When CrOCl (Pmmn) is measured, the formation enthalpy is -139 kcal/mol. r²SCAN+U+rVV10 predicts that orthorhombic CrOCl [Pmmn, no. 59] has a ΔHf of -1.94 eV/atom.
vdW-DF3-opt2 predicts that trigonal CuNb8Si2S16F6 [P-3m1, no. 164] has a ΔHf of -1.57 eV/atom.
r2SCAN gives double perovskite Rb2NaInF6 a ΔHf of -3.02 eV/atom.
r2SCAN predicts that tetragonal Li2Zn2GaAlAs4 [I-42m, no. 121] has a ΔHf of -0.55 eV/atom.